Task: estimate the DFT-PBEsol result for Ge substituting for Ga in AuAg4Ga (Amm2) (1 in 6).
Answer: average DOS within approximately ±0.4 eV of the Fermi level 0.273 states/eV per atom

Q: What does r2SCAN+SOC give for the (11-20) face of La$_2$Zr$_3$Zn$_2$ (R3m) (film thickness 7.6 Å)?
A: The E$_{vac}$ − E$_F$ is 3.31 eV.

Q: What does r2SCAN+rVV10 give for the (010) face of K$_2$S$_2$O$_5$ (P2$_1$/m) (film thickness 12.3 Å)?
A: The ionization energy is 5.85 eV.

Task: estimate the r2SCAN+rVV10 result for Ir incorporated on the Hf sublattice in CdI2-type HfS$_2$ (1 in every 9 substituted).
Answer: theoretical maximum bandgap in the neighbourhood of the Fermi energy 1.320 eV and theoretical gap between the highest occupied and lowest unoccupied levels 0.000 eV
In experiments on undoped HfS2 (P-3m1), the band gap is 1.96 eV.

Q: What does HISS give for a (001) film of YAgS$_2$ (about 12 Å thick, orientation given in the ordered crystal's axes, with selenium in place of the outermost sulfur)?
A: The theoretical E$_{gap}$ is 3.13 eV.

Q: What does DFT-PBEsol give for Ag incorporated on the Cu sublattice in CuAl$_6$ (I4/mmm) (1 in every 5 substituted)?
A: The energy of substitution is 0.41 eV.

Q: What does DFT (LDA) give for In incorporated on the vanadium sublattice (site 2 of 2) in TaV$_2$SnS$_8$ (P2/m) (1 in every 4 substituted) (remark: doubtful: it includes the strain energy of another functional's geometry)?
A: The energy of substitution is 1.80 eV.

Q: What does DFT-r2SCAN give for AgHg$_2$GaSe$_4$ (Ama2)?
A: The mean atomic volume is 27.2 Å3/atom.

Task: estimate the DFT-PBEsol result for Ca3WN3 (P63/m).
Answer: C$_{33}$ 137.0 GPa, C$_{44}$ 45.47 GPa, Poisson's ratio from the Hill-averaged bulk and shear moduli 0.290, longitudinal sound speed in the polycrystalline material 4.932 km/s, transverse elastic wave velocity in the polycrystal 2.681 km/s and Debye temperature from elastic wave velocities 345.5 K

Task: estimate the PBE0 result for Zn incorporated on the Cu sublattice in Cs$_5$CuO$_2$Te (P4/mmm) (1 in every 4 substituted) (remark: doubtful).
Answer: net magnetic moment of the simulation cell (spin only) 1 μB

Q: What does rSCAN give for Sb incorporated on the Si sublattice (site 2 of 2) in pseudowollastonite-type SrSiO$_3$ (1 in every 6 substituted)?
A: The net magnetic moment of the simulation cell (spin only) is 1 μB and the maximum local spin moment is 0.268 μB.

Task: estimate the PET-OMat-S+D3(BJ) (machine-learned potential) result for the (010) face of Rb$_2$CuTaSe$_4$ (Fddd) (film thickness 6.9 Å).
Answer: surface energy γ 0.33 J/m²

Q: What does MACE-MPA-0 (machine-learned potential) give for Sn incorporated on the Al sublattice (next to 6 Al, 1 Pt and 7 Rh) in Rh$_5$PtAl$_6$ (C2/m) (1 in every 18 substituted) (remark: doubtful: it relaxed to a cell whose proportions differ from the given one's by over 8%)?
A: The energy of substitution is 2.03 eV.

Q: What does DFT-HSE06 give for a (001) film of Ca$_2$In$_2$Bi$_3$ (t$_{film}$ ≈ 10 Å, surface ∥ parent {0001}_hex, Cd replacing the outermost In)?
A: The theoretical E$_{gap}$ is 0.00 eV.

Q: What does SevenNet-l3i5 (machine-learned potential) give for LuNiPb (P-62m)?
A: The mean atomic volume is 20.3 Å3/atom.

Task: estimate the DFT (LDA) result for a sheet of GaBNP (C2/m) (1-layer slab) (remark: doubtful: it includes the strain energy of another functional's geometry).
Answer: ΔH$_f$ -0.36 eV atom⁻¹